| Formula | Functional | Density [g/cm³] | Cohesive energy [eV/atom] |
|---|---|---|---|
| O3-nickel dioxide | r2SCAN+rVV10 | 5.17 | 4.46 |